## triclinic KCdSbBr$_{5}$Cl (#1)
SCAN+rVV10 results
remark: doubtful: it includes the strain energy of another functional's geometry
ΔE$_{mix}$ vs. P312 KCdSbCl$_{6}$ and P312 KCdSbBr$_{6}$: -0.680 meV/atom